Crystal & System & Theory & Remark & Result \\
\hline
amorphous Al2O3 with 7.2 OH per nm² & bis(ethylcyclopentadienyl)ruthenium adsorbed on a full inhibitor layer of ethanol (bound by EtOH + OH* → C2H5O* + H2O; 5.4 per nm²), less one molecule per cell,, 1.11 nm² cell & transition-state theory on ωB97M-V//r2SCAN+rVV10 & not checked against measurements; one patch of a glass that a learned potential made; the slab has a lower form; with estimated vibrations & Arrhenius activation energy of molecular desorption (250 °C) 0.87 eV; log10 of the rate constant of molecular desorption in s⁻¹ (150 °C) 7.8; log10 of the rate constant of molecular desorption in s⁻¹ (250 °C) 9.9; log10 of the rate constant of molecular desorption in s⁻¹ (350 °C) 11.2 \\
hydroxylated monoclinic ZrO2(-111), with 4.5 bridging OH per nm² & tetrakis(dimethylamido)zirconium adsorbed on a full inhibitor layer of bis(dimethylamino)dimethylsilane (bound by SiMe2(NMe2)2 + H* → SiC4H12N* + C2H7N; 2.3 per nm²), less one molecule per cell,, 1.33 nm² cell & transition-state theory on ωB97M-V//r2SCAN+rVV10 & not checked against measurements; with estimated vibrations & Arrhenius activation energy of molecular desorption (250 °C) 2.27 eV; log10 of the rate constant of molecular desorption in s⁻¹ (150 °C) -1.8; log10 of the rate constant of molecular desorption in s⁻¹ (250 °C) 3.4; log10 of the rate constant of molecular desorption in s⁻¹ (350 °C) 6.9 \\
SiOCH, modeled as methylated amorphous SiO2 with 2.8 Si-CH3 and 1.4 OH per nm² & dicarbonyl(cyclopentadienyl)(ethyl)ruthenium adsorbed on a full inhibitor layer of bis(dimethylamino)dimethylsilane (bound by SiMe2(NMe2)2 + H* → SiC4H12N* + C2H7N; 0.7 per nm²), lateral cell area: 1.45 nm² & transition-state theory on HSE06-D3(BJ)//r2SCAN+rVV10 & not checked against measurements; one patch of a glass that a learned potential made; the slab may have a lower form; with estimated vibrations & Arrhenius activation energy of molecular desorption (250 °C) 0.61 eV; log10 of the rate constant of molecular desorption in s⁻¹ (150 °C) 10.6; log10 of the rate constant of molecular desorption in s⁻¹ (250 °C) 12.0; log10 of the rate constant of molecular desorption in s⁻¹ (350 °C) 13.0 \\
Cu(111) (clean surface) & HfCl4 adsorbed on a full inhibitor layer of 1,3-dimethylimidazol-2-ylidene (bound by IMe → C5H7N2* + ½ H2; 3.4 per nm²), less one molecule per cell,, lateral cell area: 1.48 nm² & transition-state theory on optB88-vdW//r2SCAN+rVV10 & not checked against measurements; with estimated vibrations & Arrhenius activation energy of molecular desorption (250 °C) 0.80 eV; log10 of the rate constant of molecular desorption in s⁻¹ (150 °C) 7.2; log10 of the rate constant of molecular desorption in s⁻¹ (250 °C) 9.1; log10 of the rate constant of molecular desorption in s⁻¹ (350 °C) 10.3 \\
Mo(110) (clean surface) & bis(cyclopentadienyl)dihydridomolybdenum adsorbed, lateral cell area: 1.12 nm² & transition-state theory on rev-vdW-DF2//r2SCAN+rVV10 & this method missed its lab check on desorption; the adsorbed molecule has a nearly broken bond & Arrhenius activation energy of molecular desorption (250 °C) 3.31 eV; log10 of the rate constant of molecular desorption in s⁻¹ (150 °C) -21.2; log10 of the rate constant of molecular desorption in s⁻¹ (250 °C) -13.6; log10 of the rate constant of molecular desorption in s⁻¹ (350 °C) -8.5; log10 of the rate constant of molecular desorption in s⁻¹ (450 °C) -4.9 \\
bare TiN(100) & aniline adsorbed, 1.16 nm² cell & transition-state theory on r2SCAN+rVV10 & not checked against measurements & Arrhenius activation energy of molecular desorption (250 °C) 1.24 eV; log10 of the prefactor of molecular desorption in s⁻¹ (250 °C) 17.6; log10 of the rate constant of molecular desorption in s⁻¹ (150 °C) 2.8; log10 of the rate constant of molecular desorption in s⁻¹ (250 °C) 5.7; log10 of the rate constant of molecular desorption in s⁻¹ (350 °C) 7.6; log10 of the rate constant of molecular desorption in s⁻¹ (450 °C) 8.9 \\
a-HfO2 with an OH site density of 6.7 sites/nm² & pyridine adsorbed, lateral cell area: 1.19 nm² & transition-state theory on ωB97M-V//r2SCAN+rVV10 & not checked against measurements; one patch of a glass that a learned potential made & Arrhenius activation energy of molecular desorption (250 °C) 1.34 eV; log10 of the rate constant of molecular desorption in s⁻¹ (150 °C) 1.0; log10 of the rate constant of molecular desorption in s⁻¹ (250 °C) 4.1; log10 of the rate constant of molecular desorption in s⁻¹ (350 °C) 6.2; log10 of the rate constant of molecular desorption in s⁻¹ (450 °C) 7.6 \\
Si(100)-(2×1) with H-Si-Si-H surface dimers (one H per dimer atom) & tricarbonyl(trimethylenemethane)ruthenium adsorbed on a full inhibitor layer of butylphosphonic acid (bound by BuPO3H2 + H* → PC4H10O3* + H2; 5.1 per nm²), less one molecule per cell,, lateral cell area: 1.18 nm² & transition-state theory on r2SCAN+rVV10 & not checked against measurements; with estimated vibrations & Arrhenius activation energy of molecular desorption (250 °C) 0.51 eV; log10 of the prefactor of molecular desorption in s⁻¹ (250 °C) 17.6; log10 of the rate constant of molecular desorption in s⁻¹ (150 °C) 11.5; log10 of the rate constant of molecular desorption in s⁻¹ (250 °C) 12.7 \\
bare Co(0001) & tricarbonyl(2,3-dimethylbutadiene)ruthenium adsorbed, 0.84 nm² cell & transition-state theory on optB88-vdW//r2SCAN+rVV10 & not checked against measurements & Arrhenius activation energy of molecular desorption (250 °C) 2.40 eV; log10 of the rate constant of molecular desorption in s⁻¹ (150 °C) -8.5; log10 of the rate constant of molecular desorption in s⁻¹ (250 °C) -3.0; log10 of the rate constant of molecular desorption in s⁻¹ (350 °C) 0.6; log10 of the rate constant of molecular desorption in s⁻¹ (450 °C) 3.3 \\
bare (010) surface plane of NiSi (Pnma indexing, shortest cell edge along b) & tricarbonyl(trimethylenemethane)ruthenium adsorbed, lateral cell area: 1.13 nm² & transition-state theory on r2SCAN+rVV10 & not checked against measurements; a lower, reacted state exists; the adsorbed molecule has a nearly broken bond; the slab has a lower form & Arrhenius activation energy of molecular desorption (250 °C) 1.94 eV; log10 of the prefactor of molecular desorption in s⁻¹ (250 °C) 19.5; log10 of the rate constant of molecular desorption in s⁻¹ (150 °C) -3.7; log10 of the rate constant of molecular desorption in s⁻¹ (250 °C) 0.7; log10 of the rate constant of molecular desorption in s⁻¹ (350 °C) 3.7; log10 of the rate constant of molecular desorption in s⁻¹ (450 °C) 5.9 \\
model of the native oxide film on cobalt, wurtzite CoO(0001) with bridging OH at a surface density of 5.7 nm⁻² & tetrakis(dimethylamido)molybdenum adsorbed, lateral cell area: 1.40 nm² & transition-state theory on r2SCAN+rVV10 & not checked against measurements; an electron probably moves on adsorption; includes a rearrangement of the surface & Arrhenius activation energy of molecular desorption (250 °C) 1.90 eV; log10 of the prefactor of molecular desorption in s⁻¹ (250 °C) 20.9; log10 of the rate constant of molecular desorption in s⁻¹ (150 °C) -1.7; log10 of the rate constant of molecular desorption in s⁻¹ (250 °C) 2.6; log10 of the rate constant of molecular desorption in s⁻¹ (350 °C) 5.6; log10 of the rate constant of molecular desorption in s⁻¹ (450 °C) 7.6 \\
amorphous Si3N4 surface with 4.3 NH2 nm⁻² and 4.3 NH nm⁻² & (ethylcyclopentadienyl)(pyrrolyl)ruthenium adsorbed on a full inhibitor layer of acetylacetone (enol) (bound by Hacac + NH2* → C5H7O2* + NH3; 3.4 per nm²), less one molecule per cell,, lateral cell area: 1.16 nm² & transition-state theory on optB88-vdW//r2SCAN+rVV10 & not checked against measurements; one patch of a glass that a learned potential made; the slab has a lower form; with estimated vibrations & Arrhenius activation energy of molecular desorption (250 °C) 0.96 eV; log10 of the rate constant of molecular desorption in s⁻¹ (150 °C) 6.5; log10 of the rate constant of molecular desorption in s⁻¹ (250 °C) 8.7; log10 of the rate constant of molecular desorption in s⁻¹ (350 °C) 10.2 \\
bare Ru(0001) & MoCl5 adsorbed on a full inhibitor layer of butanethiol (bound by BuSH → C4H9S* + ½ H2; 5.7 per nm²), 1.57 nm² cell & transition-state theory on optB88-vdW//r2SCAN+rVV10 & not checked against measurements; each molecule is taken to wait as the bound ion; the adsorbed precursor is ionized, so this holds only at about one per cell; with estimated vibrations & Arrhenius activation energy of molecular desorption (400 °C) 1.40 eV; log10 of the rate constant of molecular desorption in s⁻¹ (250 °C) 3.4; log10 of the rate constant of molecular desorption in s⁻¹ (400 °C) 6.4; log10 of the rate constant of molecular desorption in s⁻¹ (550 °C) 8.3 \\
a-WO3 with 4.1 OH/nm² (W native oxide model) & trichloro(cyclopentadienyl)hafnium adsorbed, lateral cell area: 1.46 nm² & transition-state theory on r2SCAN+rVV10 & not checked against measurements; one patch of a glass that a learned potential made & Arrhenius activation energy of molecular desorption (250 °C) 1.12 eV; log10 of the prefactor of molecular desorption in s⁻¹ (250 °C) 18.2; log10 of the rate constant of molecular desorption in s⁻¹ (150 °C) 4.9; log10 of the rate constant of molecular desorption in s⁻¹ (250 °C) 7.4; log10 of the rate constant of molecular desorption in s⁻¹ (350 °C) 9.1; log10 of the rate constant of molecular desorption in s⁻¹ (450 °C) 10.4 \\
bare W(110) & WCl5 adsorbed on a full inhibitor layer of acetylacetone (enol) (bound by Hacac → C5H7O2* + ½ H2; 2.7 per nm²), 1.48 nm² cell & transition-state theory on r2SCAN+rVV10 & not checked against measurements; the adsorbed precursor is ionized, so this holds only at about one per cell; with estimated vibrations & Arrhenius activation energy of molecular desorption (400 °C) 0.94 eV; log10 of the prefactor of molecular desorption in s⁻¹ (400 °C) 17.0; log10 of the rate constant of molecular desorption in s⁻¹ (250 °C) 7.9; log10 of the rate constant of molecular desorption in s⁻¹ (400 °C) 10.0; log10 of the rate constant of molecular desorption in s⁻¹ (550 °C) 11.2 \\
Pt(111) (clean surface) & MoO2Cl2 adsorbed on a full inhibitor layer of butanethiol (bound by BuSH → C4H9S* + ½ H2; 5.4 per nm²), less one molecule per cell,, lateral cell area: 1.67 nm² & transition-state theory on rev-vdW-DF2//r2SCAN+rVV10 & not checked against measurements; it binds more strongly between the inhibitors; rates may be too high at low temperature; the adsorbed precursor is ionized, so this holds only at about one per cell; with estimated vibrations & Arrhenius activation energy of molecular desorption (400 °C) 0.81 eV; log10 of the rate constant of molecular desorption in s⁻¹ (250 °C) 8.6; log10 of the rate constant of molecular desorption in s⁻¹ (400 °C) 10.4; log10 of the rate constant of molecular desorption in s⁻¹ (550 °C) 11.5 \\
clean Si0.5Ge0.5(100)-p(2×2) with buckled dimers & B2H6 adsorbed, lateral cell area: 1.22 nm² & transition-state theory on r2SCAN+rVV10 & not checked against measurements; one random arrangement of the alloy & Arrhenius activation energy of molecular desorption (250 °C) 0.33 eV; log10 of the prefactor of molecular desorption in s⁻¹ (250 °C) 15.4; log10 of the rate constant of molecular desorption in s⁻¹ (150 °C) 11.3; log10 of the rate constant of molecular desorption in s⁻¹ (250 °C) 12.1; log10 of the rate constant of molecular desorption in s⁻¹ (350 °C) 12.6; log10 of the rate constant of molecular desorption in s⁻¹ (450 °C) 13.0 \\
Cu2O(100) with 5.6 bridging OH per nm² (a model of copper's native oxide) & (cyclopentadienyl)trimethoxohafnium adsorbed, 1.43 nm² cell & transition-state theory on HSE06-D3(BJ)//r2SCAN+rVV10 & not checked against measurements & Arrhenius activation energy of molecular desorption (250 °C) 1.22 eV; log10 of the rate constant of molecular desorption in s⁻¹ (150 °C) 7.0; log10 of the rate constant of molecular desorption in s⁻¹ (250 °C) 9.8; log10 of the rate constant of molecular desorption in s⁻¹ (350 °C) 11.7; log10 of the rate constant of molecular desorption in s⁻¹ (450 °C) 13.0 \\
amorphous Ta2O5 with 4.7 OH per nm² & HfCl4 adsorbed on a full inhibitor layer of aniline (bound by aniline + OH* → C6H6N* + H2O; 3.9 per nm²), less one molecule per cell,, 1.27 nm² cell & transition-state theory on rev-vdW-DF2//r2SCAN+rVV10 & not checked against measurements; one patch of a glass that a learned potential made; the slab has a lower form; with estimated vibrations & Arrhenius activation energy of molecular desorption (250 °C) 0.85 eV; log10 of the rate constant of molecular desorption in s⁻¹ (150 °C) 7.6; log10 of the rate constant of molecular desorption in s⁻¹ (250 °C) 9.5; log10 of the rate constant of molecular desorption in s⁻¹ (350 °C) 10.9 \\
a-TiO2 with an OH site density of 4.1 sites/nm² & tricarbonyl(trimethylenemethane)ruthenium adsorbed on a full inhibitor layer of ethanol (bound by EtOH + OH* → C2H5O* + H2O; 4.1 per nm²), less one molecule per cell,, lateral cell area: 1.46 nm² & transition-state theory on optB88-vdW//r2SCAN+rVV10 & not checked against measurements; one patch of a glass that a learned potential made; with estimated vibrations & Arrhenius activation energy of molecular desorption (250 °C) 0.69 eV; log10 of the rate constant of molecular desorption in s⁻¹ (150 °C) 9.3; log10 of the rate constant of molecular desorption in s⁻¹ (250 °C) 10.9; log10 of the rate constant of molecular desorption in s⁻¹ (350 °C) 11.9 \\
amorphous Si2N2O (1.7 NH2/nm², 3.4 OH/nm², 3.4 NH/nm²) & bis(ethylcyclopentadienyl)ruthenium adsorbed, lateral cell area: 1.18 nm² & transition-state theory on ωB97M-V//r2SCAN+rVV10 & not checked against measurements; one patch of a glass that a learned potential made; the slab has a lower form & Arrhenius activation energy of molecular desorption (250 °C) 0.93 eV; log10 of the rate constant of molecular desorption in s⁻¹ (150 °C) 6.3; log10 of the rate constant of molecular desorption in s⁻¹ (250 °C) 8.4; log10 of the rate constant of molecular desorption in s⁻¹ (350 °C) 9.9; log10 of the rate constant of molecular desorption in s⁻¹ (450 °C) 10.9 \\